ordered In0.5GaAl0.5O3 (Cm), +1.5% (010) biaxial strain
functional: PBEsol
energy relative to the unstrained cell: 4.610 meV/atom
mean in-plane stress, positive in tension: 4.720 GPa